formula, space group, system, method, remark, nearest-neighbor Er-O distance (charge state +3) [Å], "Δr(Er) from the lattice site, q = +3 [Å]", nearest-neighbor Er-O distance (charge state +2) [Å], "Δr(Er) from the lattice site, q = +2 [Å]", nearest-neighbor Er-O distance (charge state +1) [Å], "Δr(Er) from the lattice site, q = +1 [Å]"
alpha-quartz GeO2, "P3121, No. 152", Er atom occupying a Ge lattice site, HSE06, this charge state isn't settled, 1.99, 2.18, 2.03, 1.88, 2.04, 1.46